DFT results

Hg4TeS3 in No. 31 / r²SCAN+rVV10 / calculated density: 7.70 g/cm^3 / energy relative to the most stable decomposition products: 46 meV atom⁻¹ / cohesion energy: 2.01 eV per atom / total DOS at the Fermi energy: 0.00 per eV per atom
SnGa2MgAs4 in No. 121 / r²SCAN+rVV10 / calculated density: 4.87 g/cm^3 / energy relative to the most stable decomposition products: 24 meV atom⁻¹ / cohesion energy: 3.35 eV per atom
Zr3TlN in Pm-3m / r2SCAN / calculated density: 8.90 g/cm^3 / cohesion energy: 5.63 eV per atom / total DOS at the Fermi energy: 0.848 per eV per atom
Tl2AlF5·H2O in Cmcm, no spin / r²SCAN+rVV10 / calculated density: 6.21 g/cm^3 / cohesion energy: 4.29 eV per atom
La3Ba5Te8 in No. 166 / r²SCAN+rVV10 / calculated density: 5.68 g/cm^3 / energy relative to the most stable decomposition products: 33 meV atom⁻¹ / cohesion energy: 4.72 eV per atom / total DOS at the Fermi energy: 0.44 per eV per atom
Ge4Se3S in P-1 / r²SCAN+D4 / calculated density: 4.98 g/cm^3 / energy relative to the most stable decomposition products: 21 meV atom⁻¹
Nb3Se2 in No. 139 / vdW-DF3-opt2 / calculated density: 7.49 g/cm^3 / energy relative to the most stable decomposition products: 26 meV atom⁻¹ / total DOS at the Fermi energy: 0.40 per eV per atom
Nb2O13Se4 in No. 7 / r2SCAN / calculated density: 4.26 g/cm^3 / energy relative to the most stable decomposition products: -21 meV atom⁻¹ / cohesion energy: 4.68 eV per atom
Rb2CrO3 in C2/c / r²SCAN+U / calculated density: 4.41 g/cm^3 / energy relative to the most stable decomposition products: 12 meV atom⁻¹
In2Pt8As in No. 123 / r2SCAN / calculated density: 17.24 g/cm^3 / energy relative to the most stable decomposition products: -2 meV atom⁻¹ / cohesion energy: 5.24 eV per atom / total DOS at the Fermi energy: 0.49 per eV per atom
In5MgS8 in No. 166 / r2SCAN / calculated density: 4.38 g/cm^3 / energy relative to the most stable decomposition products: 34 meV atom⁻¹ / cohesion energy: 3.53 eV per atom / total DOS at the Fermi energy: 0.19 per eV per atom
Nb4Li3O12 in No. 1 / r2SCAN / calculated density: 4.51 g/cm^3 / energy relative to the most stable decomposition products: 87 meV atom⁻¹ / cohesion energy: 6.06 eV per atom
Sn12Pd4La in No. 204 / PBEsol / calculated density: 8.02 g/cm^3 / energy relative to the most stable decomposition products: 45 meV atom⁻¹ / total DOS at the Fermi energy: 0.47 per eV per atom
GdCrO3 (gadolinium orthochromite) in No. 62 / r2SCAN / calculated density: 7.67 g/cm^3 / energy relative to the most stable decomposition products: -76 meV atom⁻¹ / cohesion energy: 6.36 eV per atom; vs observed: density = 7.662 g/cm³ (perovskite, from unit-cell volume)
SrMnO3 (strontium manganese trioxide) in No. 221 / r²SCAN+U / calculated density: 5.78 g/cm^3 / energy relative to the most stable decomposition products: 40 meV atom⁻¹
Mn3CrSe6 in R-3 / r2SCAN / calculated density: 5.40 g/cm^3 / energy relative to the most stable decomposition products: 30 meV atom⁻¹ / cohesion energy: 3.61 eV per atom / total DOS at the Fermi energy: 0.35 per eV per atom
α-tin(II) oxide / r²SCAN+rVV10 / calculated density: 6.52 g/cm^3 / cohesion energy: 4.58 eV per atom / total DOS at the Fermi energy: 0.02 per eV per atom; vs observed: density = 6.446 g/cm³ (tetragonal, 273 K), cohesive energy = 837.1 kJ/mol, or 4.338 eV per atom (standard enthalpy of atomisation at 298 K)
Pt2B in No. 58 / rev-vdW-DF2 / calculated density: 16.87 g/cm^3 / energy relative to the most stable decomposition products: -37 meV atom⁻¹ / total DOS at the Fermi energy: 0.22 per eV per atom
MoGa6O12 in No. 148 / r2SCAN / calculated density: 6.23 g/cm^3 / energy relative to the most stable decomposition products: 109 meV atom⁻¹ / cohesion energy: 4.96 eV per atom
Ga2RuY in No. 62 / r2SCAN / calculated density: 7.39 g/cm^3 / energy relative to the most stable decomposition products: 4 meV atom⁻¹ / cohesion energy: 4.66 eV per atom / total DOS at the Fermi energy: 0.34 per eV per atom
NiLaSi2 in No. 63 / r2SCAN / calculated density: 5.84 g/cm^3 / energy relative to the most stable decomposition products: -25 meV atom⁻¹ / total DOS at the Fermi energy: 0.41 per eV per atom
SnIrHf in No. 189 / r2SCAN / calculated density: 14.28 g/cm^3 / energy relative to the most stable decomposition products: 43 meV atom⁻¹ / cohesion energy: 6.33 eV per atom / total DOS at the Fermi energy: 0.17 per eV per atom
CdMgTeS in No. 160 / r²SCAN+rVV10 / calculated density: 4.33 g/cm^3 / energy relative to the most stable decomposition products: 153 meV atom⁻¹ / cohesion energy: 3.14 eV per atom
NbZr3O in No. 221 / r2SCAN / calculated density: 7.03 g/cm^3 / energy relative to the most stable decomposition products: 96 meV atom⁻¹ / cohesion energy: 6.39 eV per atom / total DOS at the Fermi energy: 0.54 per eV per atom
LaPd2O4 in I41/a / r2SCAN / calculated density: 7.61 g/cm^3 / energy relative to the most stable decomposition products: -33 meV atom⁻¹ / cohesion energy: 5.12 eV per atom / total DOS at the Fermi energy: 0.54 per eV per atom
Ga5P3Se3 in No. 9 / r²SCAN+rVV10 / calculated density: 4.64 g/cm^3 / energy relative to the most stable decomposition products: 3 meV atom⁻¹ / cohesion energy: 3.68 eV per atom
In2ZnTeS3 in No. 10 / r²SCAN+rVV10 / calculated density: 4.85 g/cm^3 / energy relative to the most stable decomposition products: 44 meV atom⁻¹ / cohesion energy: 3.38 eV per atom
ScSe (scandium monoselenide) in No. 194 / r²SCAN+rVV10 / calculated density: 5.03 g/cm^3 / energy relative to the most stable decomposition products: 28 meV atom⁻¹ / cohesion energy: 5.28 eV per atom / total DOS at the Fermi energy: 0.59 per eV per atom
In2Ca2Te5 in No. 164 / rev-vdW-DF2 / calculated density: 4.91 g/cm^3 / energy relative to the most stable decomposition products: 39 meV atom⁻¹ / total DOS at the Fermi energy: 0.02 per eV per atom
Pt3SrO6 in No. 65 / r²SCAN+rVV10 / calculated density: 10.43 g/cm^3 / energy relative to the most stable decomposition products: 27 meV atom⁻¹ / cohesion energy: 4.95 eV per atom
Zr2InSe4 in No. 10 / r²SCAN+rVV10 / calculated density: 5.22 g/cm^3 / energy relative to the most stable decomposition products: 40 meV atom⁻¹ / cohesion energy: 4.94 eV per atom / total DOS at the Fermi energy: 0.36 per eV per atom
ZnAuNb3 in No. 107 / r2SCAN / calculated density: 10.51 g/cm^3 / energy relative to the most stable decomposition products: 45 meV atom⁻¹ / cohesion energy: 4.94 eV per atom / total DOS at the Fermi energy: 0.51 per eV per atom